Simulation summary

Within r2SCAN+rVV10, a surface Al atom (bonded to 7 Al, and to O of the adsorbate; 0.3 Å above the adsorbate-free surface's top heavy atom) beside intact adsorbed acetylacetone (enol) on bare Al(111) (coverage 0.91 per nm²) is found to have a shortest Al–Al bond of 2.77 angstrom, a longest Al-Al bond distance of 3.01 angstrom and an Al–O bond length to the adsorbate of 1.95 angstrom.
P2 adsorbed on Ru/Si-terminated CsCl-type RuSi(110) was studied in r2SCAN+rVV10//rev-vdW-DF2 (remark: the same calculation in rev-vdW-DF2 missed its lab check), where its E_f (vs. PH3(g), H2(g)) equals -1.67 eV.
Within scalar-relativistic PBE0, an isolated pair of neutral Na and Ge atoms (lowest electronic state found, classical scattering by the repulsive part of the potential, by centre-of-mass energy) (remark: not checked against measurements) is found to have a diffusion cross-section Q⁽¹⁾ at E = 100 eV of 2.87 Å², a diffusion cross-section Q⁽¹⁾ at E = 300 eV of 1.70 Å², a diffusion cross-section Q⁽¹⁾ at E = 1000 eV of 0.816 Å² and a diffusion cross-section Q⁽¹⁾ at E = 3000 eV of 0.372 Å².
Within HSE06 + transition-state theory with r2SCAN prefactors, interstitial H in amorphous InGaZnO4 of low density (5.53 g/cm³) (mean over sites) (remark: a learned potential made the glass; not checked against measurements; in r2SCAN it would probably ionise first at some sites) is found to have an order of magnitude (log10) of the per-second rate of the lowest-barrier H hop among the metals at 100 °C, charge state -1 of 0.9, an order of magnitude (log10) of the per-second rate of the lowest-barrier H hop among the metals at 250 °C, charge state -1 of 4.3 and an order of magnitude (log10) of the per-second rate of the lowest-barrier H hop among the metals at 400 °C, charge state -1 of 6.3.
Bis(tert-butylimido)bis(dimethylamido)molybdenum adsorbed on a full inhibitor layer of trimethoxy(propyl)silane (bound by Si(nPr)(OMe)3 → SiC5H13O2* + CH3O*; 1.7 per nm²) on TiN (100), bare (supercell area 1.78 nm², p_gas = 10 Pa) was studied in transition-state theory on r2SCAN+rVV10 (remark: not checked against measurements; its electronic state is in doubt; with estimated vibrations), where its log10 of the equilibrium fractional coverage by the intact molecule at 250 °C, ignoring reactions equals -9.8.
Within DFT-HSE06, hafnium-site manganese in monoclinic hafnium oxide (charge-state-specific ground-state geometry) (remark: the supercell may bias an open shell's anisotropy; it may have changed its form; not checked against measurements) is found to have an E_form(ε_biax = -2%) − E_form(ε_biax = 0), (001) plane, q = -1, E_F = E_V of -76 meV.
the isolated neutral Kr–Sn diatomic system (lowest potential curve found, separated-atom asymptote set to zero) was studied in scalar-relativistic Hartree-Fock (remark: not checked against measurements), where its potential energy of interaction with the atoms 1.3 Å apart equals 70.21 eV, its potential energy of interaction with the atoms 1.4 Å apart equals 49.29 eV, its potential energy of interaction with the atoms 1.5 Å apart equals 34.72 eV, its potential energy of interaction with the atoms 1.6 Å apart equals 24.50 eV, its potential energy of interaction with the atoms 1.8 Å apart equals 12.29 eV and its potential energy of interaction with the atoms 2 Å apart equals 6.248 eV.
Within CCSD(T)//ωB97X-D3(BJ), the WCl2⁻ + Br dissociation channel of electron attachment to an isolated WCl2Br molecule (remark: not checked against measurements; includes a large, rough spin-orbit shift; a ground state's spin is unsure) is found to have a thermochemical threshold at 0 K of 1.68 eV.
Within ωB97M-V//ωB97X-D3(BJ), gaseous Sr(C5Me5)2 (name: bis(pentamethylcyclopentadienyl)strontium) is found to have an energy of the optimised cation relative to the vertically ionised molecule of -0.41 eV.
Within DFT-HSE06, a Ge dangling bond (backed by two Si and one Ge) near the interface of SiO2 on relaxed Si0.5Ge0.5(001) (0.5 Å into the Si0.5Ge0.5 from interface 2, total charge 0, reaction: Ge• + H2 → Ge-H + H) (remark: one path at one site in one model; the released atom ends up bonded, not free; this method missed its lab check) is found to have a forward barrier height of 1.47 eV.
Within PBE0-D3(BJ), gaseous AsH2(CF3) is found to have an As-H bond distance, center to ligand of 1.517 angstrom, an As-C bond distance, center to ligand of 2.006 angstrom, an IAO atomic charge at the As center of 0.19 e and a Bader charge of the central As atom of 0.88 e.
Within ωB97M-V//ωB97X-D3(BJ), Br⁺ elimination from MoBr3⁺ in vacuum to yield MoBr2 (remark: not checked against measurements) is found to have a D(0 K) of 6.06 eV.
Within harmonic transition-state theory on optB88-vdW//rev-vdW-DF2, the Rh(111)-mediated cleavage of adsorbed cyclo[CH(O)CHCHCHCH] into surface-bound C5H5 and O fragments (remark: the same calculation in rev-vdW-DF2 missed its lab check on barriers) is found to have a log10(k_f/s⁻¹) at 200 °C of 7.3, a log10(k_f/s⁻¹) at 300 °C of 8.3, a log10(k_f/s⁻¹) at 400 °C of 9.0 and a log10 of the reverse rate constant in s⁻¹ at 300 °C, per site at unit coverages of -0.6.
the gas-phase dissociative electron attachment e⁻ + SiMe2(nBu) → SiMe2 + nBu⁻ was studied in ωB97M-V//ωB97X-D3(BJ) (remark: not checked against measurements), where its thermochemical threshold at 0 K equals 2.45 eV.
Within r2SCAN-D4//ωB97X-D3(BJ), the gas-phase ligand exchange WOCl4 + Al(N(CH3)2)3 → WO(N(CH3)2)Cl3 + Al(N(CH3)2)2Cl (remark: not checked against measurements) is found to have a ΔH of reaction at 298 K of -104.7 kJ/mol.
Within ωB97M(2)//PBE0-D3(BJ), the gas-phase reaction Ge(NEtMe)4 + NH3 → Ge(NH2)(NEtMe)3 + HNEtMe (remark: not checked against measurements) is found to have an enthalpy change of the reaction at 298 K of 9.5 kJ/mol.